| crystal | case | theory | remark | quadrupole coupling C_Q of ¹⁷O [MHz] |
|---|---|---|---|---|
| low-density non-crystalline InGaZnO₄ (mass density 4.75 g/cm³) | O atom (bonded to 1 In and 2 Zn; 3.53 Å from the defect) at an O vacancy holding one H (charge -1; as H on metal; the missing O was bonded to 1 In, 1 Ga and 1 Zn; nearest metals In at 1.7 Å, Zn at 1.8 Å, Ga at 2.3 Å, In at 3.7 Å and In at 4.2 Å) | LAK on r²SCAN geometries | such values missed their lab check; a learned potential made the glass; metals trap two of the electrons, and in HSE06 such forms are almost never as stable as charge +1; the sign means little, as η is near 1 | -4.74 |